Li2TlBO3 in P-1 by r2SCAN -> net magnetization 0.0 μ_B/atom